Calculations on Ge substituting for Ga in VFeCoGa [F-43m] (25% Ge) with r²SCAN (remark: doubtful) yield a density of states within about 0.4 eV of the Fermi energy of 0.673 states/eV per atom, a spin polarization around the Fermi energy of 28.73 %, a total magnetization of the cell of 5.325 μ_B and a largest on-site spin moment of 1.258 μ_B.
With GGA-PBEsol, we obtain for LaO6OsRb2 (110) [Fm-3m, #225] (6.0 Å thin film) a γ_surf of 0.74 J m-2.
With GGA-PBEsol, we obtain for Sc2Se (100) [Pnma, #62] (3.6 Å thin film) a work function Φ of 3.52 eV.
With GGA-PBEsol, we obtain for Pb7S3Se4 (110) [C2/m, #12] (8.3 Å thin film) an E_vac − E_CBM of 3.84 eV.
With PET-OMat-S (machine-learned potential), we obtain for N5Nb2Zr3 (100) [C2/m, #12] (13.8 Å thin film) a γ_surf of 2.15 J m-2.
Calculations on HfS2 (001) [Fd-3m, #227] (12.8 Å thin film) with HSE yield an E_vac − E_CBM of 4.92 eV.
With GGA-PBEsol, we obtain for Ba2Ti13O22 [Cmce] an enthalpy of formation of -3.09 eV/atom.
With GGA-PBEsol, we obtain for a neutral Sn vacancy defect (Vac_Sn) (next to 1 Ag and 6 Au) in Ag3Au5In6Sn2 [Pmm2, #25] (32-atom host supercell) (remark: doubtful) a density of states within about 0.4 eV of the Fermi energy of 0.349 states/eV per atom.
With r²SCAN, we obtain for the (110) surface of Co5Pd [P4/mmm] (3.6 Å film) (remark: doubtful: it includes the strain energy of another functional's geometry) a γ_surf of 2.16 J m-2.
Calculations on a neutral O vacancy (3-fold site) in Sr2CdTeO6 [C2/m] (30-atom cell, from the pure elements) with HSE (remark: doubtful: it includes the strain energy of another functional's geometry) yield a ΔEf of 3.29 eV.
With GGA-PBEsol, we obtain for Fe2MnNi3 [P4/mmm, #123] a density of states within about 0.4 eV of the Fermi energy of 1.055 states/eV per atom, a spin polarization around the Fermi energy of 7.55 %, a modulus of rigidity (Hill average) of 113.8 GPa, a Young's modulus E in the Hill approximation of 290.4 GPa, an elastic tensor component C11 of 412.4 GPa and an elastic tensor component C12 of 55.53 GPa.
Calculations on Pd6SnTe2 (10-10) [P-62m, #189] (6.4 Å thin film) with HSE yield a density of states within about 0.2 eV of the Fermi energy of 0.356 states/eV per atom.
With HSE, we obtain for Hg2ZnS2Se [Cm] a cell parameter a of 13.66 Å, a cell parameter along the b axis of 12.34 Å and a c-axis lattice parameter of 11.77 Å.
Calculations on Sc incorporated on the Ta sublattice (Sc_Ta) in A15 AuTa3 [Pm-3n, #223] (16.7% Sc doping) with GGA-PBEsol yield a density of states within about 0.4 eV of the Fermi energy of 0.851 states/eV per atom.
Calculations on Nb incorporated on the Si sublattice (Nb_Si) (site 2 of 4) in O2Si [P1, #1] (5% Nb doping) with DFT-LDA (remark: doubtful: differences from other cells or methods may come from unequal k-meshes, smearings or other settings) yield a largest on-site spin moment of 0.730 μ_B.
Calculations on Co3CuPt4 (110) [P4/mmm, #123] (7.6 Å thin film) with optB88-vdW yield a work function Φ of 5.17 eV.
Calculations on Al3Ga2N4P2Sc [Cm, #8] with r²SCAN (remark: doubtful) yield a reciprocal of the direction-averaged inverse hole effective mass of 0.497 m₀.
With MACE-MPA-0 (machine-learned potential), we obtain for Ti incorporated on the Ta sublattice (Ti_Ta) (site 1 of 2) in MoTa4W5 [P4/mmm, #123] (1/16 substitution) an energy of substitution of 0.35 eV.
Calculations on Cr substituting for Ta in Zn3Ta2O8 [C2/c] (1 in 4) with GGA-PBEsol yield a total magnetization of the cell of 1 μ_B and a largest on-site spin moment of 0.859 μ_B.
With HISS, we obtain for the (110) surface of CaPtP [Pmc21] (11.5 Å film) a calculated Eg of 0.23 eV.
Calculations on GaH2K (001) [Cmcm, #63] (13.5 Å thin film) with HISS yield a calculated Eg of 0.35 eV.
With HISS+SOC, we obtain for the (10-11) surface of SrOs2O6 [P-31m] (10.2 Å film) (remark: doubtful: it includes the strain energy of another functional's geometry) a γ_surf of 0.43 J m-2.
Calculations on As3Y2Zr (110) [I4/mmm, #139] (11.2 Å thin film) with HSE yield a density of states within about 0.2 eV of the Fermi energy of 0.242 states/eV per atom.
With r2SCAN+D4, we obtain for Te substituting for Si in Al2SiO5 [Pnnm] (1 in 4) an energy of substitution of 8.26 eV.